Relaxed structures from a DFT study of the reaction Ge-O-H* + SiH(NMe2)3 → Ge-O-SiH(NMe2)2* + HNMe2 (next cycle's ligand exchange; following O-H* + GeCl4 → O-GeCl3* + HCl and then O-GeCl3* + H2O → O-GeCl2(OH)* + HCl and then O-GeCl2(OH)* + H2O → O-GeCl(OH)2* + HCl and then O-GeCl(OH)2* + H2O → O-Ge(OH)3* + HCl; the grafted Ge is bonded to one O of the surface) on α-cristobalite SiO2(101) with 4.9 single silanols per nm²

They can include metastable forms, forms that only their symmetry keeps from distorting, and reference structures, such as a clean host or a free molecule. Many lattices were held, and may come from another functional. Learned potentials proposed many of the starting structures, and made any amorphous part.

A slab (6 C, 1 Ge, 37 H, 3 N, 67 O and 33 Si atoms), relaxed in r2SCAN+rVV10 with the first 40 atoms held:
147
Lattice="12.8567 0 0 -2.0524 12.6918 0 0 0 27.5" pbc="T T F"
H 7.08 2.814 6
H 3.353 5.987 6
H -0.375 9.16 6
H 8.755 12.333 6
H 1.73 0.184 6.474
H 10.859 3.357 6.474
H 7.132 6.53 6.474
H 3.405 9.703 6.474
O 5.86 1.102 7.332
O 2.133 4.275 7.332
O 11.262 7.448 7.332
O 7.535 10.621 7.332
Si 6.589 2.542 7.355
Si 2.862 5.715 7.355
Si -0.866 8.888 7.355
Si 8.264 12.061 7.355
Si 2.254 0.294 7.843
O 9.266 0.518 7.774
Si 11.383 3.467 7.843
O 5.539 3.691 7.774
Si 7.656 6.64 7.843
O 1.812 6.864 7.774
Si 3.929 9.813 7.843
O 10.942 10.037 7.774
O 0 2.816 7.898
O 9.129 5.989 7.898
O 5.402 9.162 7.898
O 1.675 12.335 7.898
Si 5.232 0.017 8.345
O 2.383 1.84 8.29
Si 1.505 3.19 8.345
O 11.512 5.013 8.29
Si 10.634 6.363 8.345
O 7.785 8.186 8.29
Si 6.907 9.536 8.345
O 4.058 11.358 8.29
O 7.806 2.577 8.414
O 4.078 5.75 8.414
O 0.351 8.923 8.414
O 9.48 12.096 8.414
Si 5.382 4.897 8.844
Si 9.105 1.719 8.852
O 10.41 2.671 8.867
O 6.682 5.854 8.863
Si 1.65 8.063 8.857
O 2.951 9.024 8.865
Si 10.774 11.236 8.85
O -0.773 12.187 8.87
O 1.566 3.8 9.836
O 10.69 7.028 9.81
O 6.942 10.2 9.816
O 5.187 0.6 9.857
O 8.89 1.153 10.35
O 5.226 4.325 10.343
O 10.516 10.653 10.332
O 1.48 7.467 10.35
O 9.308 5.297 11.187
O 5.46 8.563 11.206
O 0.183 2.136 11.33
Si 0.932 3.568 11.296
Si 10.044 6.738 11.252
Si 6.293 9.948 11.266
Si 4.635 0.455 11.369
O -0.115 4.767 11.577
O 8.985 7.903 11.605
O 1.781 11.755 11.558
O 3.67 1.701 11.731
O 5.298 11.159 11.65
Si 5.766 4.597 11.844
Si 11.077 10.798 11.842
Si 9.469 1.338 11.853
Si 1.974 7.669 11.883
O -0.308 10.148 11.913
O 10.936 0.69 11.966
O 7.221 3.943 12.081
O 3.458 7.066 12.113
O 5.908 6.172 12.175
O 9.601 2.898 12.255
Si 8.773 4.282 12.338
Si 4.996 7.495 12.337
O 2.08 9.234 12.256
O -1.624 12.348 12.276
O 5.895 0.534 12.384
Si 12.459 1.042 12.379
O 2.087 3.661 12.427
O 11.208 6.769 12.374
O 7.465 9.914 12.381
Si 1.163 10.553 12.456
Si -0.343 5.882 12.73
Si 8.772 9.033 12.746
Si 3.455 2.89 12.819
O 4.708 3.904 12.836
O 0.943 6.859 12.84
O 10.06 10.01 12.833
Si 5.114 12.311 12.77
O 8.471 0.564 12.864
O 8.986 4.995 13.79
O 5.211 8.169 13.809
O 12.583 1.659 13.876
O 1.113 10.894 14.019
H 9.887 4.939 14.146
O -0.726 5.117 14.12
H 6.118 8.145 14.147
O 8.425 8.308 14.166
O 4.789 11.648 14.228
O 3.269 2.344 14.332
H -0.311 4.261 14.284
H 8.717 7.391 14.253
H 4.905 10.694 14.32
H 0.185 1.087 14.517
H 3.994 1.779 14.696
H 2.126 1.213 14.984
H 2.734 7.654 14.956
H 2.06 5.315 15.07
H 3.312 12.509 15.078
H -1.077 7.642 15.156
O 1.763 0.367 15.333
O 4.563 0.301 15.355
Ge 1.08 11.952 15.421
H 9.973 6.311 15.952
C 2.367 7.802 15.981
C 1.728 5.491 16.105
H 2.031 8.834 16.079
H 10.821 9.573 16.148
H 0.918 4.797 16.33
N 1.302 6.865 16.3
Si -0.337 7.324 16.406
H 10.264 4.641 16.487
H 3.223 7.658 16.655
H 2.575 5.254 16.764
C 10.307 5.699 16.793
H 0.554 10.145 16.828
O 1.105 11.001 16.85
N 11.64 6.086 17.192
C 11.156 9.521 17.187
N -0.387 8.866 17.264
H 9.583 5.833 17.609
H -1.625 10.541 17.578
H 10.393 8.985 17.772
H 12.145 4.275 18.158
C -0.734 5.359 18.348
H 0.28 5.675 18.603
H 1.039 8.297 18.706
C 0.068 8.795 18.659
H 0.179 9.805 19.065
H 11.481 5.525 19.225
H -0.644 8.242 19.289

A slab (6 C, 1 Ge, 37 H, 3 N, 67 O and 33 Si atoms), relaxed in r2SCAN+rVV10 with the first 40 atoms held:
147
Lattice="12.8567 0 0 -2.0524 12.6918 0 0 0 27.5" pbc="T T F"
H 7.08 2.814 6
H 3.353 5.987 6
H -0.375 9.16 6
H 8.755 12.333 6
H 1.73 0.184 6.474
H 10.859 3.357 6.474
H 7.132 6.53 6.474
H 3.405 9.703 6.474
O 5.86 1.102 7.332
O 2.133 4.275 7.332
O 11.262 7.448 7.332
O 7.535 10.621 7.332
Si 6.589 2.542 7.355
Si 2.862 5.715 7.355
Si -0.866 8.888 7.355
Si 8.264 12.061 7.355
Si 2.254 0.294 7.843
O 9.266 0.518 7.774
Si 11.383 3.467 7.843
O 5.539 3.691 7.774
Si 7.656 6.64 7.843
O 1.812 6.864 7.774
Si 3.929 9.813 7.843
O 10.942 10.037 7.774
O 0 2.816 7.898
O 9.129 5.989 7.898
O 5.402 9.162 7.898
O 1.675 12.335 7.898
Si 5.232 0.017 8.345
O 2.383 1.84 8.29
Si 1.505 3.19 8.345
O 11.512 5.013 8.29
Si 10.634 6.363 8.345
O 7.785 8.186 8.29
Si 6.907 9.536 8.345
O 4.058 11.358 8.29
O 7.806 2.577 8.414
O 4.078 5.75 8.414
O 0.351 8.923 8.414
O 9.48 12.096 8.414
Si 9.104 1.717 8.849
Si 5.383 4.896 8.845
Si 10.775 11.238 8.848
O 10.408 2.672 8.867
O 6.682 5.853 8.864
Si 1.653 8.064 8.854
O 2.951 9.026 8.866
O -0.773 12.189 8.87
O 5.222 0.622 9.847
O 1.55 3.801 9.841
O 10.654 7.013 9.823
O 6.93 10.221 9.803
O 8.892 1.119 10.334
O 5.222 4.312 10.339
O 1.495 7.464 10.348
O 10.54 10.653 10.333
O 5.502 8.539 11.192
Si 4.635 0.439 11.339
O 0.142 2.149 11.32
Si 0.924 3.563 11.307
O 9.305 5.321 11.286
Si 10.038 6.763 11.292
Si 6.293 9.949 11.252
O 1.767 11.738 11.435
O -0.102 4.767 11.634
O 5.264 11.132 11.648
O 3.662 1.677 11.701
O 9.003 7.942 11.664
Si 9.461 1.31 11.838
Si 5.772 4.567 11.841
Si 11.089 10.821 11.842
Si 2.008 7.681 11.872
O 10.926 0.653 11.977
O -0.304 10.155 11.964
O 7.22 3.897 12.071
O 3.489 7.082 12.113
O 9.61 2.873 12.205
O 5.917 6.138 12.172
O 2.1 9.249 12.234
Si 5.036 7.481 12.333
O 7.473 9.956 12.349
O -1.599 12.375 12.257
O 5.853 0.485 12.405
Si 12.444 1.045 12.369
O 2.087 3.617 12.434
Si 8.767 4.242 12.373
O 11.242 6.801 12.377
Si 1.195 10.576 12.41
O 8.445 0.551 12.845
Si 3.462 2.851 12.804
O 4.711 3.867 12.831
Si -0.315 5.918 12.752
O 0.978 6.886 12.842
Si 8.77 9.09 12.79
O 10.062 10.071 12.846
Si 5.097 12.283 12.771
O 5.281 8.156 13.8
O 12.574 1.661 13.868
O 8.934 4.82 13.879
O 1.255 11.009 13.947
H 6.206 8.152 14.099
H 9.842 4.955 14.183
O -0.675 5.236 14.194
O 8.383 8.437 14.205
O 4.81 11.622 14.24
O 3.284 2.269 14.309
H 4.905 10.664 14.309
H -0.27 4.381 14.384
H 0.186 1.095 14.504
H 4.022 1.761 14.71
H 11.477 7.872 14.711
H 0.166 8.738 14.734
H -1.36 9.641 14.764
H 2.137 1.159 14.958
H 8.871 8.46 15.088
C -0.855 8.742 15.127
H 3.306 12.466 15.199
O 1.767 0.329 15.342
Ge 1.079 11.908 15.441
H 9.991 11.988 15.403
H 8.883 10.611 15.48
O 4.573 0.233 15.552
H 8.713 6.308 16.056
C 9.355 11.395 16.075
H 10.452 6.591 16.188
H 8.563 12.056 16.453
N -0.831 8.737 16.589
H -0.239 6.692 16.745
C 9.487 6.79 16.66
H 7.138 8.035 16.655
N 9.235 8.239 16.721
H 0.236 10.147 16.729
O 0.96 10.835 16.788
H 1.07 7.881 16.852
C 0.029 7.684 17.13
N 10.119 10.833 17.173
C 7.903 8.499 17.287
H 7.715 9.573 17.332
Si 10.547 9.205 17.375
H -1.528 12.541 17.499
H 9.484 6.329 17.658
C 10.679 11.852 18.051
H -0.039 7.669 18.22
H 7.803 8.083 18.299
H 9.875 12.435 18.522
H 10.79 8.944 18.816
H -1.582 11.392 18.843

A slab (1 Ge, 18 H, 67 O and 32 Si atoms), relaxed in r2SCAN+rVV10 with the first 40 atoms held:
118
Lattice="12.8567 0 0 -2.0524 12.6918 0 0 0 27.5" pbc="T T F"
H 7.08 2.814 6
H 3.353 5.987 6
H -0.375 9.16 6
H 8.755 12.333 6
H 1.73 0.184 6.474
H 10.859 3.357 6.474
H 7.132 6.53 6.474
H 3.405 9.703 6.474
O 5.86 1.102 7.332
O 2.133 4.275 7.332
O 11.262 7.448 7.332
O 7.535 10.621 7.332
Si 6.589 2.542 7.355
Si 2.862 5.715 7.355
Si -0.866 8.888 7.355
Si 8.264 12.061 7.355
Si 2.254 0.294 7.843
O 9.266 0.518 7.774
Si 11.383 3.467 7.843
O 5.539 3.691 7.774
Si 7.656 6.64 7.843
O 1.812 6.864 7.774
Si 3.929 9.813 7.843
O 10.942 10.037 7.774
O 0 2.816 7.898
O 9.129 5.989 7.898
O 5.402 9.162 7.898
O 1.675 12.335 7.898
Si 5.232 0.017 8.345
O 2.383 1.84 8.29
Si 1.505 3.19 8.345
O 11.512 5.013 8.29
Si 10.634 6.363 8.345
O 7.785 8.186 8.29
Si 6.907 9.536 8.345
O 4.058 11.358 8.29
O 7.806 2.577 8.414
O 4.078 5.75 8.414
O 0.351 8.923 8.414
O 9.48 12.096 8.414
Si 9.104 1.719 8.85
Si 5.383 4.895 8.843
Si 10.775 11.237 8.849
O 10.411 2.671 8.866
O 6.681 5.854 8.864
Si 1.649 8.063 8.852
O 2.952 9.021 8.868
O -0.773 12.189 8.87
O 5.246 0.633 9.84
O 1.548 3.795 9.844
O 10.691 7.026 9.812
O 6.909 10.181 9.829
O 8.891 1.149 10.342
O 5.227 4.299 10.334
O 1.45 7.459 10.337
O 10.536 10.654 10.335
O 9.299 5.311 11.197
Si 4.637 0.423 11.317
O 0.141 2.136 11.324
Si 0.917 3.553 11.307
Si 10.042 6.748 11.256
O 5.472 8.571 11.307
Si 6.292 9.965 11.306
O 1.78 11.711 11.359
O -0.103 4.759 11.638
O 8.994 7.918 11.611
O 3.635 1.648 11.662
O 5.319 11.188 11.696
Si 9.451 1.344 11.849
Si 5.769 4.565 11.837
Si 11.08 10.805 11.849
Si 1.977 7.657 11.857
O 10.908 0.666 11.982
O 3.444 7.017 12.044
O -0.301 10.16 11.956
O 7.228 3.924 12.084
O 9.625 2.908 12.227
O 5.885 6.135 12.166
O 2.096 9.226 12.219
Si 8.78 4.279 12.338
Si 1.21 10.565 12.35
O -1.629 12.358 12.28
O 5.812 0.473 12.424
Si 12.429 1.039 12.375
O 2.084 3.594 12.437
O 11.208 6.772 12.379
Si 4.967 7.454 12.37
O 7.493 9.941 12.389
Si 3.461 2.821 12.764
O 4.718 3.824 12.816
Si -0.338 5.905 12.758
O 0.942 6.891 12.844
Si 8.782 9.043 12.761
O 10.078 10.015 12.841
Si 5.092 12.324 12.833
O 8.42 0.629 12.857
O 8.989 4.973 13.8
O 12.57 1.674 13.865
O 5.043 7.994 13.892
O 1.318 11.076 13.872
H 9.894 4.945 14.146
O -0.706 5.215 14.19
H 5.891 8.304 14.229
O 8.46 8.331 14.185
O 3.301 2.199 14.271
H 8.695 7.399 14.273
O 4.882 11.674 14.292
H -0.277 4.378 14.401
H 0.07 1.073 14.538
H 4.104 1.837 14.675
H 4.091 11.944 14.785
H 2.116 1.136 14.976
O 1.728 0.319 15.367
Ge 0.967 11.838 15.38
O 2.52 12.674 15.693
H 0.953 9.797 16.39
H 4.729 0.1 16.638
O 0.6 10.665 16.616

A slab (1 Ge, 18 H, 67 O and 32 Si atoms), relaxed in r2SCAN+rVV10 with the first 40 atoms held:
118
Lattice="12.8567 0 0 -2.0524 12.6918 0 0 0 27.5" pbc="T T F"
H 7.08 2.814 6
H 3.353 5.987 6
H -0.375 9.16 6
H 8.755 12.333 6
H 1.73 0.184 6.474
H 10.859 3.357 6.474
H 7.132 6.53 6.474
H 3.405 9.703 6.474
O 5.86 1.102 7.332
O 2.133 4.275 7.332
O 11.262 7.448 7.332
O 7.535 10.621 7.332
Si 6.589 2.542 7.355
Si 2.862 5.715 7.355
Si -0.866 8.888 7.355
Si 8.264 12.061 7.355
Si 2.254 0.294 7.843
O 9.266 0.518 7.774
Si 11.383 3.467 7.843
O 5.539 3.691 7.774
Si 7.656 6.64 7.843
O 1.812 6.864 7.774
Si 3.929 9.813 7.843
O 10.942 10.037 7.774
O 0 2.816 7.898
O 9.129 5.989 7.898
O 5.402 9.162 7.898
O 1.675 12.335 7.898
Si 5.232 0.017 8.345
O 2.383 1.84 8.29
Si 1.505 3.19 8.345
O 11.512 5.013 8.29
Si 10.634 6.363 8.345
O 7.785 8.186 8.29
Si 6.907 9.536 8.345
O 4.058 11.358 8.29
O 7.806 2.577 8.414
O 4.078 5.75 8.414
O 0.351 8.923 8.414
O 9.48 12.096 8.414
Si 5.384 4.897 8.845
Si 10.774 11.237 8.849
Si 9.104 1.718 8.851
O 10.411 2.67 8.867
O 6.682 5.855 8.864
Si 1.651 8.063 8.853
O 2.951 9.024 8.866
O -0.773 12.187 8.871
O 1.544 3.797 9.842
O 10.688 7.022 9.814
O 6.94 10.207 9.813
O 5.208 0.608 9.852
O 8.885 1.148 10.347
O 5.234 4.322 10.345
O 1.479 7.455 10.34
O 10.52 10.65 10.33
O 9.327 5.29 11.213
O 5.482 8.547 11.195
O 0.171 2.135 11.345
Si 0.928 3.562 11.314
Si 10.051 6.736 11.263
Si 6.294 9.943 11.261
Si 4.636 0.448 11.354
O 1.768 11.753 11.506
O -0.107 4.762 11.637
O 8.988 7.898 11.615
O 3.671 1.693 11.711
O 5.285 11.14 11.652
Si 5.778 4.586 11.849
Si 11.078 10.793 11.84
Si 9.464 1.323 11.85
Si 1.991 7.67 11.863
O -0.307 10.14 11.917
O 10.93 0.665 11.956
O 7.234 3.936 12.089
O 3.471 7.061 12.088
O 5.913 6.158 12.187
O 2.103 9.241 12.212
O 9.605 2.88 12.258
Si 5.006 7.487 12.33
O -1.621 12.343 12.274
O 5.874 0.509 12.396
Si 12.447 1.03 12.382
O 2.098 3.642 12.431
Si 8.788 4.268 12.356
O 11.221 6.784 12.38
O 7.468 9.922 12.373
Si 1.177 10.548 12.413
Si 8.769 9.036 12.748
Si 3.467 2.87 12.81
O 4.723 3.879 12.837
Si -0.327 5.912 12.758
O 0.96 6.89 12.84
O 10.064 10.005 12.829
Si 5.104 12.293 12.772
O 8.459 0.548 12.856
O 9.003 4.962 13.816
O 5.209 8.17 13.798
O 12.554 1.636 13.881
O 1.175 10.895 13.979
H 6.111 8.133 14.149
H 9.905 4.916 14.169
O -0.699 5.233 14.192
O 8.396 8.336 14.17
O 4.776 11.63 14.23
O 3.28 2.296 14.316
H 8.76 7.458 14.339
H 4.944 10.685 14.33
H 0.123 1.056 14.535
H -0.225 4.435 14.45
H 4.01 1.765 14.706
H 2.11 1.2 14.978
H 3.27 12.433 15.127
O 1.74 0.361 15.335
Ge 1.018 11.922 15.386
O 4.537 0.214 15.462
H 1.045 9.97 16.559
O 0.762 10.871 16.752

A slab (4 C, 1 Ge, 30 H, 2 N, 67 O and 33 Si atoms), relaxed in r2SCAN+rVV10 with the first 40 atoms held:
137
Lattice="12.8567 0 0 -2.0524 12.6918 0 0 0 27.5" pbc="T T F"
H 7.08 2.814 6
H 3.353 5.987 6
H -0.375 9.16 6
H 8.755 12.333 6
H 1.73 0.184 6.474
H 10.859 3.357 6.474
H 7.132 6.53 6.474
H 3.405 9.703 6.474
O 5.86 1.102 7.332
O 2.133 4.275 7.332
O 11.262 7.448 7.332
O 7.535 10.621 7.332
Si 6.589 2.542 7.355
Si 2.862 5.715 7.355
Si -0.866 8.888 7.355
Si 8.264 12.061 7.355
Si 2.254 0.294 7.843
O 9.266 0.518 7.774
Si 11.383 3.467 7.843
O 5.539 3.691 7.774
Si 7.656 6.64 7.843
O 1.812 6.864 7.774
Si 3.929 9.813 7.843
O 10.942 10.037 7.774
O 0 2.816 7.898
O 9.129 5.989 7.898
O 5.402 9.162 7.898
O 1.675 12.335 7.898
Si 5.232 0.017 8.345
O 2.383 1.84 8.29
Si 1.505 3.19 8.345
O 11.512 5.013 8.29
Si 10.634 6.363 8.345
O 7.785 8.186 8.29
Si 6.907 9.536 8.345
O 4.058 11.358 8.29
O 7.806 2.577 8.414
O 4.078 5.75 8.414
O 0.351 8.923 8.414
O 9.48 12.096 8.414
Si 5.383 4.897 8.846
Si 10.776 11.238 8.847
Si 9.105 1.719 8.851
O 10.41 2.672 8.867
O 6.682 5.854 8.862
Si 1.651 8.064 8.854
O 2.951 9.024 8.865
O -0.773 12.189 8.87
O 1.548 3.803 9.837
O 10.685 7.022 9.815
O 6.937 10.205 9.812
O 5.192 0.603 9.855
O 8.893 1.151 10.347
O 5.232 4.326 10.346
O 1.477 7.465 10.345
O 10.532 10.652 10.329
O 9.308 5.298 11.208
O 5.459 8.554 11.192
O 0.169 2.141 11.338
Si 0.923 3.57 11.303
Si 10.043 6.739 11.261
Si 6.277 9.947 11.255
Si 4.624 0.453 11.36
O 1.759 11.758 11.532
O -0.125 4.763 11.609
O 8.987 7.908 11.613
O 5.273 11.152 11.636
O 3.661 1.702 11.714
Si 11.073 10.806 11.844
Si 9.463 1.333 11.854
Si 5.766 4.594 11.853
Si 1.979 7.674 11.873
O 10.93 0.683 11.977
O -0.317 10.148 11.958
O 7.222 3.945 12.097
O 3.459 7.067 12.102
O 5.903 6.168 12.186
O 2.084 9.241 12.237
O 9.595 2.891 12.26
Si 4.994 7.496 12.334
O -1.622 12.355 12.275
O 5.875 0.52 12.388
Si 12.453 1.043 12.385
O 2.086 3.66 12.424
Si 8.775 4.278 12.357
O 11.209 6.773 12.384
O 7.444 9.923 12.372
Si 1.17 10.558 12.452
Si -0.338 5.895 12.747
Si 8.751 9.046 12.741
Si 3.449 2.881 12.813
O 4.706 3.891 12.837
O 0.948 6.873 12.833
O 10.031 10.035 12.819
Si 5.1 12.301 12.761
O 8.457 0.554 12.853
O 8.997 4.98 13.813
O 5.204 8.184 13.799
O -0.268 1.656 13.882
O 1.179 10.909 14.015
H 6.108 8.148 14.147
H 9.897 4.927 14.17
O -0.691 5.185 14.173
O 8.384 8.343 14.164
O 4.785 11.634 14.22
O 3.254 2.313 14.316
H 8.747 7.463 14.324
H -1.264 8.765 14.276
H 4.934 10.686 14.322
H -0.257 4.347 14.373
H 0.129 1.064 14.542
H 3.997 1.778 14.688
H 2.114 1.169 15.036
H 2.454 7.655 15.139
H 3.357 12.529 15.083
H -0.16 7.736 15.204
C -1.074 8.329 15.264
O 1.792 0.315 15.403
O 4.605 0.315 15.363
Ge 1.14 11.949 15.423
H 10.95 7.643 15.495
H 10.481 10.737 15.592
H 2.86 9.301 15.656
C 2.67 8.287 16.015
N -0.938 9.343 16.285
H 3.595 7.909 16.471
C 10.731 10.151 16.487
H 0.984 6.259 16.707
H 9.86 9.524 16.726
O 1.236 10.974 16.842
N 1.582 8.28 16.971
Si 0.477 9.551 17.216
H 10.882 10.851 17.313
C 1.288 6.962 17.499
H 2.166 6.537 18.002
H 0.476 7.013 18.23
H 0.106 9.675 18.643

A slab (4 C, 1 Ge, 30 H, 2 N, 67 O and 33 Si atoms), relaxed in r2SCAN+rVV10 with the first 40 atoms held:
137
Lattice="12.8567 0 0 -2.0524 12.6918 0 0 0 27.5" pbc="T T F"
H 7.08 2.814 6
H 3.353 5.987 6
H -0.375 9.16 6
H 8.755 12.333 6
H 1.73 0.184 6.474
H 10.859 3.357 6.474
H 7.132 6.53 6.474
H 3.405 9.703 6.474
O 5.86 1.102 7.332
O 2.133 4.275 7.332
O 11.262 7.448 7.332
O 7.535 10.621 7.332
Si 6.589 2.542 7.355
Si 2.862 5.715 7.355
Si -0.866 8.888 7.355
Si 8.264 12.061 7.355
Si 2.254 0.294 7.843
O 9.266 0.518 7.774
Si 11.383 3.467 7.843
O 5.539 3.691 7.774
Si 7.656 6.64 7.843
O 1.812 6.864 7.774
Si 3.929 9.813 7.843
O 10.942 10.037 7.774
O 0 2.816 7.898
O 9.129 5.989 7.898
O 5.402 9.162 7.898
O 1.675 12.335 7.898
Si 5.232 0.017 8.345
O 2.383 1.84 8.29
Si 1.505 3.19 8.345
O 11.512 5.013 8.29
Si 10.634 6.363 8.345
O 7.785 8.186 8.29
Si 6.907 9.536 8.345
O 4.058 11.358 8.29
O 7.806 2.577 8.414
O 4.078 5.75 8.414
O 0.351 8.923 8.414
O 9.48 12.096 8.414
Si 5.382 4.895 8.845
Si 9.103 1.718 8.852
O 10.41 2.67 8.866
O 6.682 5.852 8.865
Si 1.652 8.066 8.856
O 2.954 9.021 8.866
Si 10.772 11.236 8.85
O -0.775 12.186 8.87
O 5.244 0.658 9.831
O 10.691 7.008 9.82
O 6.927 10.202 9.815
O 1.536 3.774 9.853
O 8.882 1.146 10.346
O 5.215 4.314 10.34
O 10.502 10.646 10.329
O 1.481 7.484 10.356
O 9.332 5.248 11.2
O 5.522 8.483 11.189
O 1.791 11.646 11.217
Si 4.615 0.378 11.292
O 0.134 2.093 11.333
Si 0.914 3.512 11.318
Si 10.051 6.698 11.261
Si 6.294 9.905 11.262
O 8.974 7.848 11.611
O 3.608 1.574 11.706
O -0.116 4.713 11.653
O 5.258 11.07 11.677
Si 11.059 10.769 11.841
Si 9.425 1.299 11.864
Si 5.748 4.53 11.851
Si 1.974 7.679 11.89
O -0.315 10.141 11.896
O 10.888 0.637 11.997
O 7.219 3.909 12.071
O 3.459 7.084 12.114
O 5.86 6.093 12.237
O 9.578 2.851 12.293
Si 5.008 7.459 12.341
O 2.063 9.241 12.289
Si 1.182 10.595 12.3
O -1.666 12.312 12.302
O 5.799 0.397 12.397
Si 12.413 1.005 12.391
O 2.083 3.552 12.441
Si 8.769 4.246 12.35
O 11.214 6.741 12.387
O 7.481 9.904 12.359
Si 8.76 8.993 12.737
O 8.39 0.526 12.838
Si 3.444 2.758 12.805
O 4.712 3.756 12.812
Si -0.331 5.87 12.765
O 0.956 6.844 12.831
O 10.07 9.941 12.828
Si 5.058 12.231 12.787
O 1.27 11.33 13.715
O 8.967 4.973 13.8
O 5.244 8.164 13.794
O 12.553 1.637 13.88
H 6.159 8.143 14.118
O 8.355 8.282 14.149
H 9.864 4.931 14.165
O -0.686 5.186 14.205
O 3.263 2.191 14.318
H 8.683 7.384 14.291
O 4.779 11.589 14.262
H -0.29 4.326 14.389
H 4.897 10.635 14.35
H 0.089 1.045 14.545
H 0.038 8.912 14.476
H 4.002 1.724 14.752
H 2.039 1.142 15.104
H 3.121 6.655 15.181
H 10.772 8.357 15.263
H 3.197 12.348 15.347
O 1.674 0.298 15.448
Ge 0.952 11.853 15.351
H 1.434 6.316 15.616
O 4.465 0.072 15.751
H 4.075 8.895 15.833
C 2.344 6.827 15.939
Si 0.534 8.887 15.873
H 10.59 6.792 16.086
N 2.09 8.246 16.12
C 10.876 7.847 16.224
O 0.615 10.481 16.349
C 3.258 8.981 16.562
N -0.617 7.951 16.696
H 3.02 10.035 16.714
H 2.683 6.364 16.878
H 10.161 8.302 16.923
H 3.629 8.587 17.52
H -0.597 6.227 17.905
C -0.384 7.304 17.97
H 0.659 7.428 18.27
H -1.021 7.723 18.761

A slab (4 C, 1 Ge, 30 H, 2 N, 67 O and 33 Si atoms), relaxed in r2SCAN+rVV10 with the first 40 atoms held:
137
Lattice="12.8567 0 0 -2.0524 12.6918 0 0 0 27.5" pbc="T T F"
H 7.08 2.814 6
H 3.353 5.987 6
H -0.375 9.16 6
H 8.755 12.333 6
H 1.73 0.184 6.474
H 10.859 3.357 6.474
H 7.132 6.53 6.474
H 3.405 9.703 6.474
O 5.86 1.102 7.332
O 2.133 4.275 7.332
O 11.262 7.448 7.332
O 7.535 10.621 7.332
Si 6.589 2.542 7.355
Si 2.862 5.715 7.355
Si -0.866 8.888 7.355
Si 8.264 12.061 7.355
Si 2.254 0.294 7.843
O 9.266 0.518 7.774
Si 11.383 3.467 7.843
O 5.539 3.691 7.774
Si 7.656 6.64 7.843
O 1.812 6.864 7.774
Si 3.929 9.813 7.843
O 10.942 10.037 7.774
O 0 2.816 7.898
O 9.129 5.989 7.898
O 5.402 9.162 7.898
O 1.675 12.335 7.898
Si 5.232 0.017 8.345
O 2.383 1.84 8.29
Si 1.505 3.19 8.345
O 11.512 5.013 8.29
Si 10.634 6.363 8.345
O 7.785 8.186 8.29
Si 6.907 9.536 8.345
O 4.058 11.358 8.29
O 7.806 2.577 8.414
O 4.078 5.75 8.414
O 0.351 8.923 8.414
O 9.48 12.096 8.414
Si 9.11 1.722 8.847
Si 10.774 11.238 8.846
O 10.409 2.679 8.863
Si 5.378 4.891 8.855
O 6.68 5.849 8.865
Si 1.646 8.065 8.851
O 2.956 9.013 8.87
O -0.772 12.185 8.868
O 5.269 0.635 9.839
O 1.563 3.828 9.823
O 10.691 7.01 9.819
O 6.894 10.145 9.848
O 8.951 1.143 10.344
O 1.405 7.494 10.344
O 10.503 10.661 10.326
O 5.195 4.315 10.355
O 0.194 2.055 11.185
O 9.242 5.295 11.169
O 1.866 11.565 11.214
Si 4.652 0.321 11.299
Si 0.929 3.498 11.264
Si 10.03 6.706 11.252
O 5.528 8.46 11.33
Si 6.308 9.883 11.33
O -0.135 4.66 11.623
O 9 7.887 11.619
O 3.597 1.483 11.688
O -0.297 10.137 11.848
Si 11.085 10.795 11.828
O 5.304 11.071 11.763
Si 9.476 1.361 11.86
Si 5.697 4.471 11.888
Si 1.92 7.614 11.87
O 3.401 6.991 11.993
O 10.942 0.727 12.087
O 7.189 3.886 12.085
O 9.603 2.925 12.244
Si 12.5 1.05 12.34
Si 8.73 4.279 12.33
O 5.78 6.028 12.325
Si 1.2 10.544 12.282
O -1.611 12.341 12.271
O 5.813 0.347 12.423
O 2.089 3.517 12.388
O 11.189 6.681 12.381
Si 4.913 7.388 12.379
O 2.04 9.158 12.357
O 7.507 9.886 12.414
O 8.422 0.617 12.816
Si 3.398 2.651 12.8
O 4.689 3.629 12.83
Si -0.365 5.796 12.751
O 0.914 6.787 12.833
Si 8.814 9.009 12.772
O 10.093 9.998 12.821
Si 5.133 12.275 12.841
O 1.217 11.287 13.71
O -0.123 1.774 13.786
O 8.937 5.005 13.779
O 4.883 8.025 13.882
H 0.778 1.702 14.141
H 9.831 4.938 14.147
O -0.717 5.082 14.173
O 8.543 8.296 14.207
O 3.031 2.041 14.255
H -0.394 4.179 14.292
H 8.755 7.355 14.269
H 5.727 8.189 14.32
O 5.047 11.791 14.378
H -0.802 9.548 14.631
H 4.541 10.991 14.641
H 3.615 1.409 14.713
H 3.244 9.22 14.801
H 9.23 12.196 15.206
O 3.297 10.037 15.321
Ge 1.887 11.103 15.315
H 5.489 0.057 15.483
H -0.945 7.386 15.562
H 9.291 10.455 15.555
O 4.551 0.007 15.735
C 9.566 11.443 15.932
Si -0.902 10.125 15.99
N -1.855 11.525 16.146
H 0.266 0.937 16.15
O 0.647 10.598 16.404
H 10.493 6.965 16.541
C 11.472 7.469 16.559
C 0.611 0.085 16.748
H 1.697 0.135 16.838
N 11.33 8.86 16.933
H 9.011 11.61 16.868
H -0.74 6.915 17.256
H 0.186 0.206 17.757
C 10.72 9.062 18.23
H 9.719 8.609 18.264
H 10.616 10.13 18.435
H 11.317 8.616 19.037
